{"compound": "cubic BAs", "space_group": "F-43m", "system": "F on As's site, charge -1, 1 unpaired electron, F relaxed off the site", "method": "HSE06 (partly with r²SCAN force constants) + T-matrix", "remark": "not checked against measurements; leaves out scattering by the defect's spin or reorientation", "first (lowest) phonon-scattering resonance frequency, from phase shifts, whether sharp or broad [THz]": 3.7}
{"compound": "otherwise hydrogen-terminated Si(110) surface", "system": "those unreacted Si-H bonds that were held in place (8 per cell) around the step Ga(CH3)3(g) → Ga(CH3)2* + CH3* (at two bonded surface atoms (bare Si and bare Si)), 1.3 nm² cell", "method": "finite-field PBEsol", "remark": "not checked against measurements; each bond is taken as a local mode", "combined infrared band strength of their stretches prior to the step, for polarisation normal to the surface [km/mol]": 61}
{"compound": "gaseous Ni(EtCp)", "system": "name: (ethylcyclopentadienyl)nickel", "method": "G0W0@ωB97X-D3(BJ)//ωB97X-D3(BJ)", "remark": "not checked against measurements", "IE of occupied level 25, numbered from the top with degenerate levels merged [eV]": 14.4, "IE of occupied level 26, numbered from the top with degenerate levels merged [eV]": 15.3, "IE of occupied level 27, numbered from the top with degenerate levels merged [eV]": 16.4, "IE of occupied level 28, numbered from the top with degenerate levels merged [eV]": 17.2, "IE of occupied level 29, numbered from the top with degenerate levels merged [eV]": 17.6, "IE of occupied level 30, numbered from the top with degenerate levels merged [eV]": 20.1}
{"compound": "one Mg adatom on a θ-TaN(0001) slab whose next N layer is wholly NH", "method": "transition-state theory on rev-vdW-DF2", "remark": "the same calculation in r2SCAN+rVV10 missed its lab check on barriers; an idealized termination", "per-path rate constant for hopping in the lowest-barrier direction at 25 °C [s⁻¹]": 250, "per-path rate constant for hopping in the lowest-barrier direction at 100 °C [s⁻¹]": 33000, "per-path rate constant for hopping in the lowest-barrier direction at 250 °C [s⁻¹]": 8.7e+06, "per-path rate constant for hopping in the lowest-barrier direction at 400 °C [s⁻¹]": 1.9e+08}
{"compound": "a-In2O3", "system": "O atom (neighbours In at 2.17 Å (which has 6 O), In at 2.18 Å (6 O), In at 2.29 Å (6 O), In at 2.37 Å (6 O)), defect-free, quenched sample 5, 1 eV broadening, energy scale calibrated to ZnO's measured peak", "method": "r²SCAN with half a core hole", "remark": "such values missed their lab check; a learned potential made the glass", "O K-edge absorption onset at a cross section of 0.25 Mb [eV]": 530.79, "center of gravity of the O K-edge absorption from 528 to 548 eV [eV]": 538.08, "O K-edge XAS peak position (1st of 2 peaks) [eV]": 532.9, "O K-edge absorption peak energy (2nd of 2 peaks) [eV]": 537.4}
{"compound": "orthorhombic TiSi2", "space_group": "Cmcm, orthorhombic", "system": "C49 structure, axes a < c < b, in shear on (001) along [100], other stresses relaxed", "method": "DFT-PBEsol", "shear stress based on instantaneous area at a shear strain γ of 1.4% [GPa]": 2.08, "shear stress based on instantaneous area at a shear strain γ of 3.5% [GPa]": 5.14, "shear stress based on instantaneous area at a shear strain γ of 7% [GPa]": 9.94, "shear stress based on instantaneous area at a shear strain γ of 10.5% [GPa]": 14.1, "shear stress based on instantaneous area at a shear strain γ of 14% [GPa]": 17.3}
{"compound": "reaction SiH3N(CH3)2* → N(CH3)2* + SiH3* on Si-terminated PtSi(011) (axes b < a < c) precovered with 6.3 Cl per nm²", "system": "1.58 nm² cell", "method": "harmonic transition-state theory on rev-vdW-DF2", "remark": "this method missed its lab check on clean surfaces' barriers; the surface itself rearranges; may be too fast, as any rise to the separated fragments isn't counted", "base-10 logarithm of the forward reaction rate constant in s⁻¹ at 200 °C": -2.4, "base-10 logarithm of the forward reaction rate constant in s⁻¹ at 300 °C": -0.2, "base-10 logarithm of the forward reaction rate constant in s⁻¹ at 400 °C": 1.3, "log10 of the unblocked reaction probability per gas-surface encounter at 300 °C (no blocking by the layer)": -14.0}
{"compound": "InAl3As4", "space_group": "P-43m", "system": "Ca on Al's site, an ordered alloy, in the growth that favours it most, with chemical potentials relative to the elements of -2.56 eV for Ca and -1.21 eV for Al", "method": "r²SCAN with HSE06 band edges", "remark": "not converged with the cell's size; not checked against measurements", "energy of formation for net charge -1 with the electron chemical potential at the VBM [eV]": 2.53, "midgap formation energy [eV]": 1.45}